Calculated properties

Q: What does DFT-HSE06 give for a F₆InMoZn(11-20) slab [P312] (5.5 Å thick layer)?
A: The magnetic moment is 0.33 μB per atom.

Q: What does BLYP give for Mo3Co [Pm-3n]?
A: The magnetic moment is 0.30 μB per atom.

Q: What does DFT-PBEsol give for an Al₄Co₂CuRu(100) slab [I4/mmm] (5.9 Å thick layer)?
A: The magnetic moment is 0.12 μB per atom.

Task: estimate the DFT-PBEsol result for Fe₂RhZr₃ [P4/mmm].
Answer: magnetic moment 0.15 μB per atom

Task: estimate the vdW-DF2 result for a FeINaO₆(11-20) slab [P312] (10.0 Å thick layer).
Answer: magnetic moment 0.22 μB per atom

Q: What does DFT-r2SCAN give for a Fe₄Ge₂Lu(100) slab [P4₂/mnm] (3.5 Å thick layer)?
A: The magnetic moment is 1.26 μB per atom.

Task: estimate the TM result for an AgCo₂Cu(11-20) slab [R3m] (7.8 Å thick layer).
Answer: magnetic moment 0.89 μB per atom

Task: estimate the DFT-r2SCAN result for an AlAuCuMn(110) slab [F-43m] (8.6 Å thick layer).
Answer: magnetic moment 1.06 μB per atom